Computed values

Compound; System; Functional; Remark; Share of the conduction band minimum on layer 1 from the bottom [%]; Share of the conduction band minimum on layer 2 from the bottom [%]; Share of the conduction band minimum on layer 3 from the bottom [%]; Share of the conduction band minimum on layer 4 from the bottom [%]
4-layer WSe2 slab with the stacking sequence AbA CaC BcB CbC; bottom-up stacking notation, uppercase anions; rev-vdW-DF2 with spin-orbit coupling; not checked against measurements; 8; 31; 49; 12